First-principles data

Q: What does rev-vdW-DF2 give for the reaction Me-amd* + O* → CH3NC(CH3)NCH2* + OH* on Ru(10-15) (Me-amd: N,N'-dimethylacetamidinate) (remark: not checked against measurements)?
A: The reaction energy (each species adsorbed separately) is 0.23 eV.

Q: What does RPBE//r2SCAN+rVV10 give for the etch step Cl2(g) → 2 Cl (each on 1 Zr) (Cl2 breaking its Cl-Cl bond) on adsorbate-free ZrN(100) (1.36 nm² slab cell) (remark: not checked against measurements; its electronic state is in doubt)?
A: The reaction energy (from the separated reactants to the product) is -5.89 eV.

Task: estimate the r2SCAN+rVV10//rev-vdW-DF2 result for the C6H6* → c-[CCHCHCHCHCH]* + H* step on the Mo(111) slab (remark: not checked against measurements).
Answer: reaction energy (each species adsorbed separately) -0.01 eV

Task: estimate the r2SCAN+rVV10//rev-vdW-DF2 result for CCCC* → 2 C2* on Si-terminated NiSi2(111) (remark: not checked against measurements; the surface itself rearranges).
Answer: reaction energy (each species adsorbed separately) 0.07 eV